- 24R-SiC (R3m), +1.5% shear strain between [1-100] and [0001]: DFT-PBE mean NN distance 1.892 angstrom, shortest C–X distance (X in the first shell) 1.890 angstrom, distance from carbon to the furthest atom in its first coordination sphere 1.903 angstrom